Calculated properties

F on O's site in amorphous In-Ga-Zn oxide (In:Ga:Zn = 5:1:3), at an O site originally bonded to Ga at 1.92 Å, Zn at 2.14 Å, In at 2.26 Å, In at 2.28 Å
functional: DD-PBE0
remark: a learned potential made the glass; not checked against measurements; one site in one model
reaction energy of filling the O vacancy (negative if favourable) (from ½F2, charge 0 when empty and +1 when filled, Fermi level at the conduction band minimum): -4.66 eV
reaction energy of filling the O vacancy (negative if favourable) (from ½F2, charge +2 when empty and +1 when filled, Fermi level at the conduction band minimum): -4.75 eV

substitutional fluorine impurity (F_O) in an amorphous oxide of In and Zn in the atomic ratio 1:2, in place of an O atom that was bonded to two Zn (1.95, 1.98 Å) and two In (2.17, 2.28 Å)
functional: DFT-HSE06
remark: a learned potential made the glass; not checked against measurements; one site in one model
reaction energy of filling the O vacancy (negative if favourable) (from ½F2, charge 0 when empty and +1 when filled, Fermi level at the conduction band minimum): -4.81 eV
reaction energy of filling the O vacancy (negative if favourable) (from ½F2, charge +2 when empty and +1 when filled, Fermi level at the conduction band minimum): -2.86 eV

substitutional nitrogen impurity (N_O) in an amorphous oxide of In and Zn in the atomic ratio 2:1, mean of the values at the individual sites
functional: DD-PBE0
remark: a learned potential made the glass; not checked against measurements, and a related check on crystals missed
reaction energy of filling the O vacancy (negative if favourable) (from ½N2, charge +2 when empty and -1 when filled, Fermi level at the conduction band minimum): 1.31 eV

amorphous InGaZnO4 (quenching rate = 3 K/ps) with one O atom replaced by N, on a threefold-coordinated O site with In neighbors at 2.06, 2.09 and 2.10 Å in the pristine host
functional: DFT-HSE06
remark: a learned potential made the glass; not checked against measurements, and a related check on crystals missed; one site in one model
reaction energy of filling the O vacancy (negative if favourable) (from ½N2, charge 0 when empty and -1 when filled, Fermi level at the conduction band minimum): 0.89 eV
reaction energy of filling the O vacancy (negative if favourable) (from ½N2, charge +2 when empty and -1 when filled, Fermi level at the conduction band minimum): 0.08 eV

one F atom replacing one O atom in amorphous In-Ga-Zn oxide (In:Ga:Zn atomic ratio 2:1:1), on a threefold-coordinated O site with In neighbors at 2.02, 2.06 and 2.12 Å in the pristine host
functional: DD-PBE0
remark: a learned potential made the glass; not checked against measurements; one site in one model
reaction energy of filling the O vacancy (negative if favourable) (from ½F2, charge 0 when empty and +1 when filled, Fermi level at the conduction band minimum): -3.67 eV
reaction energy of filling the O vacancy (negative if favourable) (from ½F2, charge +2 when empty and +1 when filled, Fermi level at the conduction band minimum): -4.89 eV

substitutional fluorine impurity (F_O) in an amorphous oxide of In and Zn in the atomic ratio 5:1, original O-site coordination: 1 Zn + 2 In at 1.93, 2.10 and 2.14 Å, respectively
functional: DFT-r2SCAN
remark: a learned potential made the glass; not checked against measurements; one site in one model
reaction energy of filling the O vacancy (negative if favourable) (from ½F2, charge 0 when empty and +1 when filled, Fermi level at the conduction band minimum): -5.79 eV
reaction energy of filling the O vacancy (negative if favourable) (from ½F2, charge +2 when empty and +1 when filled, Fermi level at the conduction band minimum): -4.04 eV

one N atom replacing one O atom in amorphous In-Ga-Zn oxide (In:Ga:Zn atomic ratio 1:1:2), oxygen position formerly bound to two zinc atoms at 1.94 and 2.00 Å, indium at 2.12 Å and gallium at 2.14 Å
functional: DFT-HSE06
remark: a learned potential made the glass; not checked against measurements, and a related check on crystals missed; one site in one model
reaction energy of filling the O vacancy (negative if favourable) (from ½N2, charge 0 when empty and -1 when filled, Fermi level at the conduction band minimum): 0.00 eV
reaction energy of filling the O vacancy (negative if favourable) (from ½N2, charge +2 when empty and -1 when filled, Fermi level at the conduction band minimum): -1.17 eV

substitutional fluorine impurity (F_O) in an amorphous oxide of In and Ga in the atomic ratio 3:1, parent site O, CN = 4: Ga (1.91 Å), In (2.20, 2.21, 2.33 Å)
functional: HSE06 (relaxed in HSE06)
remark: a learned potential made the glass; not checked against measurements; one site in one model
reaction energy of filling the O vacancy (negative if favourable) (from ½F2, charge 0 when empty and +1 when filled, Fermi level at the conduction band minimum): -4.65 eV
reaction energy of filling the O vacancy (negative if favourable) (from ½F2, charge +2 when empty and +1 when filled, Fermi level at the conduction band minimum): -3.85 eV

one N atom replacing one O atom in amorphous In-Ga-Zn oxide (In:Ga:Zn atomic ratio 2:1:2), original O-site coordination: 1 Zn + 2 In at 1.97, 2.04 and 2.09 Å, respectively
functional: HSE06 (relaxed in HSE06)
remark: a learned potential made the glass; not checked against measurements, and a related check on crystals missed; one site in one model
reaction energy of filling the O vacancy (negative if favourable) (from ½N2, charge 0 when empty and -1 when filled, Fermi level at the conduction band minimum): 1.17 eV
reaction energy of filling the O vacancy (negative if favourable) (from ½N2, charge +2 when empty and -1 when filled, Fermi level at the conduction band minimum): 0.81 eV

one F atom replacing one O atom in amorphous In-Ga-Zn oxide (In:Ga:Zn atomic ratio 3:2:1), original O-site coordination: 1 Ga + 2 In at 1.84, 2.08 and 2.11 Å, respectively
functional: HISS
remark: a learned potential made the glass; not checked against measurements; one site in one model
reaction energy of filling the O vacancy (negative if favourable) (from ½F2, charge 0 when empty and +1 when filled, Fermi level at the conduction band minimum): -4.69 eV
reaction energy of filling the O vacancy (negative if favourable) (from ½F2, charge +2 when empty and +1 when filled, Fermi level at the conduction band minimum): -4.61 eV

one F atom replacing one O atom in amorphous In-Ga-Zn oxide (In:Ga:Zn atomic ratio 1:2:1), at the oxygen site bound to gallium at 1.82 and 1.90 Å and to indium at 2.20 Å before defect formation
functional: HISS
remark: a learned potential made the glass; not checked against measurements; one site in one model
reaction energy of filling the O vacancy (negative if favourable) (from ½F2, charge 0 when empty and +1 when filled, Fermi level at the conduction band minimum): -4.28 eV
reaction energy of filling the O vacancy (negative if favourable) (from ½F2, charge +2 when empty and +1 when filled, Fermi level at the conduction band minimum): -5.03 eV

Cl on O's site in amorphous Ga-Zn oxide (Ga:Zn = 1:5), at an O site originally bonded to Ga at 1.82 Å, Ga at 1.84 Å, Zn at 1.98 Å
functional: DFT-r2SCAN
remark: a learned potential made the glass; not checked against measurements; one site in one model
reaction energy of filling the O vacancy (negative if favourable) (from ½Cl2, charge 0 when empty and +1 when filled, Fermi level at the conduction band minimum): -2.15 eV
reaction energy of filling the O vacancy (negative if favourable) (from ½Cl2, charge +2 when empty and +1 when filled, Fermi level at the conduction band minimum): -1.93 eV

N on O's site in amorphous In-Ga oxide (In:Ga = 1:5), at an O site originally bonded to Ga at 1.83 Å, Ga at 1.85 Å, In at 2.13 Å
functional: DD-PBE0
remark: a learned potential made the glass; not checked against measurements, and a related check on crystals missed; one site in one model
reaction energy of filling the O vacancy (negative if favourable) (from ½N2, charge 0 when empty and -1 when filled, Fermi level at the conduction band minimum): -1.13 eV
reaction energy of filling the O vacancy (negative if favourable) (from ½N2, charge +2 when empty and -1 when filled, Fermi level at the conduction band minimum): -4.25 eV

N on O's site in amorphous Ga-Zn oxide (Ga:Zn = 1:1), at an O site originally bonded to Ga at 1.83 Å, Ga at 1.84 Å, Zn at 1.98 Å
functional: HISS
remark: a learned potential made the glass; not checked against measurements, and a related check on crystals missed; one site in one model
reaction energy of filling the O vacancy (negative if favourable) (from ½N2, charge 0 when empty and -1 when filled, Fermi level at the conduction band minimum): -1.64 eV
reaction energy of filling the O vacancy (negative if favourable) (from ½N2, charge +2 when empty and -1 when filled, Fermi level at the conduction band minimum): -4.42 eV

substitutional chlorine impurity (Cl_O) in an amorphous oxide of In and Ga in the atomic ratio 1:2, at the oxygen site bound to gallium at 1.84 and 1.88 Å and to indium at 2.17 Å before defect formation
functional: DFT-r2SCAN
remark: a learned potential made the glass; not checked against measurements; one site in one model
reaction energy of filling the O vacancy (negative if favourable) (from ½Cl2, charge 0 when empty and +1 when filled, Fermi level at the conduction band minimum): -2.35 eV
reaction energy of filling the O vacancy (negative if favourable) (from ½Cl2, charge +2 when empty and +1 when filled, Fermi level at the conduction band minimum): -0.74 eV

N on O's site in amorphous Ga-Zn oxide (Ga:Zn = 2:1), at an O site originally bonded to Ga at 1.82 Å, Ga at 1.84 Å, Zn at 1.95 Å
functional: DD-PBE0
remark: a learned potential made the glass; not checked against measurements, and a related check on crystals missed; one site in one model
reaction energy of filling the O vacancy (negative if favourable) (from ½N2, charge 0 when empty and -1 when filled, Fermi level at the conduction band minimum): -0.84 eV
reaction energy of filling the O vacancy (negative if favourable) (from ½N2, charge +2 when empty and -1 when filled, Fermi level at the conduction band minimum): -3.01 eV

F on O's site in amorphous In-Ga-Zn oxide (In:Ga:Zn = 10:1:1), at an O site originally bonded to In at 2.09 Å, In at 2.15 Å, In at 2.18 Å
functional: HISS
remark: a learned potential made the glass; not checked against measurements; one site in one model
reaction energy of filling the O vacancy (negative if favourable) (from ½F2, charge 0 when empty and +1 when filled, Fermi level at the conduction band minimum): -4.99 eV
reaction energy of filling the O vacancy (negative if favourable) (from ½F2, charge +2 when empty and +1 when filled, Fermi level at the conduction band minimum): -5.13 eV

one F atom replacing one O atom in amorphous In-Ga-Zn oxide (In:Ga:Zn atomic ratio 4:2:3), fourfold-coordinated O site, originally 1.88 Å from Ga, 2.05 and 2.06 Å from two Zn, 2.41 Å from In
functional: HSE06 (relaxed in HSE06)
remark: a learned potential made the glass; not checked against measurements; one site in one model
reaction energy of filling the O vacancy (negative if favourable) (from ½F2, charge 0 when empty and +1 when filled, Fermi level at the conduction band minimum): -4.32 eV
reaction energy of filling the O vacancy (negative if favourable) (from ½F2, charge +2 when empty and +1 when filled, Fermi level at the conduction band minimum): -4.84 eV

substitutional chlorine impurity (Cl_O) in an amorphous oxide of In and Zn in the atomic ratio 1:1, in place of an O atom that was bonded to four In atoms at 2.10, 2.14, 2.17 and 2.18 Å
functional: HSE06 (relaxed in HSE06)
remark: a learned potential made the glass; not checked against measurements; one site in one model
reaction energy of filling the O vacancy (negative if favourable) (from ½Cl2, charge 0 when empty and +1 when filled, Fermi level at the conduction band minimum): -1.50 eV
reaction energy of filling the O vacancy (negative if favourable) (from ½Cl2, charge +2 when empty and +1 when filled, Fermi level at the conduction band minimum): -0.98 eV

one Cl atom replacing one O atom in amorphous In-Ga-Zn oxide (In:Ga:Zn atomic ratio 1:3:2), parent site O, CN = 4: Ga (1.89 Å), Zn (1.99, 1.99, 2.00 Å)
functional: HISS
remark: a learned potential made the glass; not checked against measurements; one site in one model; includes a lasting rearrangement of the glass
reaction energy of filling the O vacancy (negative if favourable) (from ½Cl2, charge 0 when empty and +1 when filled, Fermi level at the conduction band minimum): -1.64 eV
reaction energy of filling the O vacancy (negative if favourable) (from ½Cl2, charge +2 when empty and +1 when filled, Fermi level at the conduction band minimum): -2.09 eV

F on O's site in amorphous In-Ga-Zn oxide (In:Ga:Zn = 1:1:4), at an O site originally bonded to Zn at 1.97 Å, Zn at 1.97 Å, In at 2.08 Å, In at 2.48 Å
functional: HSE06 (relaxed in HSE06)
remark: a learned potential made the glass; not checked against measurements; one site in one model
reaction energy of filling the O vacancy (negative if favourable) (from ½F2, charge 0 when empty and +1 when filled, Fermi level at the conduction band minimum): -4.05 eV
reaction energy of filling the O vacancy (negative if favourable) (from ½F2, charge +2 when empty and +1 when filled, Fermi level at the conduction band minimum): -4.42 eV

one N atom replacing one O atom in amorphous In-Ga-Zn oxide (In:Ga:Zn atomic ratio 2:3:1), in place of an O atom that was bonded to two Ga (1.94, 2.06 Å) and two In (2.23, 2.37 Å)
functional: DD-PBE0
remark: a learned potential made the glass; not checked against measurements, and a related check on crystals missed; one site in one model
reaction energy of filling the O vacancy (negative if favourable) (from ½N2, charge 0 when empty and -1 when filled, Fermi level at the conduction band minimum): -0.93 eV
reaction energy of filling the O vacancy (negative if favourable) (from ½N2, charge +2 when empty and -1 when filled, Fermi level at the conduction band minimum): -1.70 eV

substitutional chlorine impurity (Cl_O) in an amorphous oxide of In and Ga in the atomic ratio 1:1, in place of an O atom that was bonded to two Ga (1.98, 2.04 Å) and two In (2.16, 2.54 Å)
functional: DFT-HSE06
remark: a learned potential made the glass; not checked against measurements; one site in one model
reaction energy of filling the O vacancy (negative if favourable) (from ½Cl2, charge 0 when empty and +1 when filled, Fermi level at the conduction band minimum): -2.35 eV
reaction energy of filling the O vacancy (negative if favourable) (from ½Cl2, charge +2 when empty and +1 when filled, Fermi level at the conduction band minimum): -2.54 eV